Computed values

When Ga2 La1 Lu2 (space group I4/mmm) is calculated with PET-OMat-S (machine-learned potential), the c$_{44}$ is 28.88 GPa, the VRH Poisson's ratio is 0.283, the longitudinal wave velocity of the polycrystalline aggregate is 3.388 km s⁻¹, the shear sound speed (polycrystalline) is 1.864 km s⁻¹ and the θ$_D$^el is 207.9 K.
When Cs1 Na2 S4 Ta1 (space group I$\bar{4}$2m) is calculated with Hartree-Fock, the c$_{44}$ is 8.87 GPa, the VRH Poisson's ratio is 0.285, the longitudinal wave velocity of the polycrystalline aggregate is 3.154 km s⁻¹, the shear sound speed (polycrystalline) is 1.730 km s⁻¹ and the θ$_D$^el is 178.9 K.
We ran PET-OMat-S (machine-learned potential) on Ga2AlPSb2 (space group P3m1) and found that its c$_{44}$ is 27.68 GPa, its VRH Poisson's ratio is 0.249, its empirically estimated Vickers hardness is 4.839 GPa, its longitudinal wave velocity of the polycrystalline aggregate is 4.581 km s⁻¹, its shear sound speed (polycrystalline) is 2.647 km s⁻¹ and its θ$_D$^el is 292.8 K.
When Li2HgSiSe4 (space group I-4) is calculated with PET-MAD-S 1.6 (machine-learned potential), the c$_{44}$ is 22.38 GPa, the VRH Poisson's ratio is 0.305, the longitudinal wave velocity of the polycrystalline aggregate is 3.420 km s⁻¹, the shear sound speed (polycrystalline) is 1.812 km s⁻¹ and the θ$_D$^el is 207.7 K.
When Cd3 Mg1 Se6 Zn2 (space group P3m1) is calculated with PET-OMat-S (machine-learned potential), the c$_{44}$ is 15.64 GPa, the VRH Poisson's ratio is 0.333, the longitudinal wave velocity of the polycrystalline aggregate is 3.806 km s⁻¹, the shear sound speed (polycrystalline) is 1.904 km s⁻¹ and the θ$_D$^el is 211.2 K.
When Cd1 Hg1 S1 Te1 (space group P3m1) is calculated with GGA-PBEsol, the c$_{44}$ is 11.29 GPa, the VRH Poisson's ratio is 0.369, the longitudinal wave velocity of the polycrystalline aggregate is 3.161 km s⁻¹, the shear sound speed (polycrystalline) is 1.441 km s⁻¹ and the θ$_D$^el is 156.5 K.
When Ca1 F1 Pt1 (space group R$\bar{3}$m) is calculated with GGA-PBEsol, the c$_{44}$ is 11.74 GPa, the VRH Poisson's ratio is 0.386, the longitudinal wave velocity of the polycrystalline aggregate is 3.999 km s⁻¹, the shear sound speed (polycrystalline) is 1.725 km s⁻¹ and the θ$_D$^el is 219.5 K.
We ran PET-OMAD-S (machine-learned potential) on As1 In1 Se1 Zn1 (space group R3m) and found that its c$_{44}$ is 22.15 GPa, its VRH Poisson's ratio is 0.299, its longitudinal wave velocity of the polycrystalline aggregate is 4.092 km s⁻¹, its shear sound speed (polycrystalline) is 2.189 km s⁻¹ and its θ$_D$^el is 247.2 K.
When MoAl2Cu (space group P4/mmm) is calculated with PET-OMat-S (machine-learned potential), the c$_{44}$ is 71.89 GPa, the VRH Poisson's ratio is 0.360, the longitudinal wave velocity of the polycrystalline aggregate is 5.633 km s⁻¹, the shear sound speed (polycrystalline) is 2.634 km s⁻¹ and the θ$_D$^el is 363.2 K.
When SrLaAg2P2 (space group P-3m1) is calculated with PET-MAD-S 1.6 (machine-learned potential), the c$_{44}$ is 34.83 GPa, the VRH Poisson's ratio is 0.283, the longitudinal wave velocity of the polycrystalline aggregate is 4.200 km s⁻¹, the shear sound speed (polycrystalline) is 2.310 km s⁻¹ and the θ$_D$^el is 269.5 K.
We ran SevenNet-0 (machine-learned potential) on Cu1 Hf1 Mo1 Zr1 (space group P4mm) (remark: doubtful: it relaxed to a cell whose proportions differ from the given one's by over 8%) and found that its c$_{44}$ is 13.83 GPa, its VRH Poisson's ratio is 0.424, its longitudinal wave velocity of the polycrystalline aggregate is 3.610 km s⁻¹, its shear sound speed (polycrystalline) is 1.308 km s⁻¹ and its θ$_D$^el is 168.1 K.
When Ba1 Na2 O2 (space group P$\bar{3}$m1) is calculated with MACE-MPA-0 (machine-learned potential), the c$_{44}$ is 36.47 GPa, the VRH Poisson's ratio is 0.245, the longitudinal wave velocity of the polycrystalline aggregate is 4.749 km s⁻¹, the shear sound speed (polycrystalline) is 2.759 km s⁻¹ and the θ$_D$^el is 351.8 K.
We ran SevenNet-0 (machine-learned potential) on Ti2Ta3 (space group R-3m) and found that its c$_{44}$ is 9.54 GPa, its VRH Poisson's ratio is 0.471, its longitudinal wave velocity of the polycrystalline aggregate is 3.694 km s⁻¹, its shear sound speed (polycrystalline) is 0.861 km s⁻¹ and its θ$_D$^el is 112.0 K.
When ordered AlP$_{0.5}$As$_{0.5}$ (space group I$\bar{4}$2d) is calculated with GFN1-xTB (tight binding), the c$_{44}$ is 45.86 GPa, the VRH Poisson's ratio is 0.288, the empirically estimated Vickers hardness is 5.110 GPa, the longitudinal wave velocity of the polycrystalline aggregate is 6.065 km s⁻¹, the shear sound speed (polycrystalline) is 3.307 km s⁻¹ and the θ$_D$^el is 395.2 K.
We ran HSE on O1 Sc2 Se1 (space group R$\bar{3}$m) and found that its c$_{44}$ is 85.35 GPa, its VRH Poisson's ratio is 0.222, its longitudinal wave velocity of the polycrystalline aggregate is 6.818 km s⁻¹, its shear sound speed (polycrystalline) is 4.076 km s⁻¹ and its θ$_D$^el is 542.1 K.
When Hf1 Ir1 Mn1 Ti1 (space group P4mm) is calculated with MACE-MPA-0 (machine-learned potential), the c$_{44}$ is 75.88 GPa, the VRH Poisson's ratio is 0.303, the longitudinal wave velocity of the polycrystalline aggregate is 4.608 km s⁻¹, the shear sound speed (polycrystalline) is 2.449 km s⁻¹ and the θ$_D$^el is 329.0 K.